First-principles data

Crystal, Space group, Case, Functional, Remark, Result
SnGeBi2Te5, R3m, -, HISS, -, theoretical widest gap near the Fermi level 0.501 eV; theoretical gap between filled and empty levels 0.501 eV
(100) Pd2CuIn surface, I4/mmm, 4.1-Å-thick slab, optB88-vdW, doubtful, density of states within about 0.2 eV of the Fermi level 0.402 states/eV per atom
KP2BiSe6, P21, "neutral Se-on-Bi antisite, 40-atom cell", r2SCAN+rVV10, -, theoretical widest gap near the Fermi level 1.209 eV; theoretical gap between filled and empty levels 0.291 eV
(110) Ba2Pt3 surface, Cmce, 7.3-Å-thick slab, PET-OMAD-S (machine-learned potential), -, surface energy 0.92 J/m²
(100) TaAuAl surface, P4/nmm, 8.5-Å-thick slab, r²SCAN, -, theoretical band gap 0.00 eV
MgScPd6, P4/mmm, "neutral Mg_Sc center, 32-atom supercell", AM05, -, density of states within about 0.4 eV of the Fermi level 0.848 states/eV per atom
AcAt3, P63/m, -, GGA-PBEsol, -, hole mass (harmonic mean over directions) 0.415 m_e; shear modulus (Hill average) 11.14 GPa; Young's modulus (Hill average) 28.64 GPa; elastic constant C11 31.66 GPa; elastic constant C12 11.87 GPa
UScS3, Cmcm, -, SOGGA, -, density of states within about 0.4 eV of the Fermi level 1.307 states/eV per atom; spin polarisation near the Fermi level 81.36 %; largest spin moment on one atom 2.235 μB
K2HfTeO6, Fm-3m, "neutral V_O center, 40-atom supercell", AM05, -, theoretical widest gap near the Fermi level 1.616 eV; theoretical gap between filled and empty levels 1.616 eV
Nb5Se2, I4/mmm, -, PET-MAD-S 1.6 (machine-learned potential), doubtful: it includes the strain energy of another functional's geometry, formation energy -0.52 eV per atom
Hf3S5Te, P3m1, "Se_Te center, site fraction 1/4", r2SCAN+D3(BJ), -, lattice constant a 3.669 Å; lattice constant c 18.12 Å; mean distance from the doped site to its 3 nearest neighbours 2.654 Å; change in volume per atom -0.704 %
(11-20) ordered Mg0.4Zn0.6Se0.4Te0.6 surface, R3m, 6.4-Å-thick slab, HISS+SOC, -, electron affinity 3.16 eV
(100) ZrCoCu2 surface, I4/mmm, 3.6-Å-thick slab, HSE, -, theoretical band gap 0.00 eV
Ta5VC3, P3m1, "neutral Va_Ta center (site 1 of 5), 36-atom supercell, elemental reference states", r2SCAN+SOC, doubtful: it includes the strain energy of another functional's geometry, formation energy 5.32 eV
KRh2P2, I4/mmm, "(101) surface, 3.7 Å film", r2SCAN+SOC, -, surface energy 1.07 J/m²
MgSiPAs, I212121, -, PET-MAD-S 1.6 (machine-learned potential), -, shear modulus (Hill average) 33.97 GPa; Young's modulus (Hill average) 87.03 GPa; Poisson's ratio (Hill average) 0.281; longitudinal speed of sound in a polycrystal 6.131 km/s; transverse speed of sound in a polycrystal 3.385 km/s; elastic Debye temperature 399.8 K